Simulation summary

When bcc Ta is calculated with EAM (force field), the Voigt–Reuss–Hill shear modulus is 68.18 GPa, the Young's modulus (Voigt–Reuss–Hill average) is 182.9 GPa, the elastic stiffness c11 is 261.0 GPa, the elastic stiffness c12 is 158.2 GPa, the elastic stiffness c44 is 82.34 GPa and the νH is 0.342. In experiments on Ta (Im-3m), the shear modulus is 69.2 GPa (bcc), the Young's modulus is 185.7 GPa (bcc), the C11 is 267 GPa (single crystal, 300 K), the C12 is 161 GPa (single crystal, 300 K), the C44 is 82 GPa (bcc, 300 K, adiabatic) and the Poisson's ratio is 0.35 (annealed).

When tetragonal ordered Li0.8Na0.2F (I4/mmm) is calculated with SevenNet-l3i5 (machine-learned potential), the Voigt–Reuss–Hill shear modulus is 35.86 GPa, the Young's modulus (Voigt–Reuss–Hill average) is 88.42 GPa, the elastic stiffness c11 is 103.9 GPa, the elastic stiffness c12 is 28.69 GPa, the elastic stiffness c13 is 32.33 GPa and the elastic stiffness c33 is 102.0 GPa.